{"formula": "monoclinic Be9 C3 N2", "sg": "No. 10", "xc": "HSE06", "calculated minimum direct band gap [eV]": 2.16}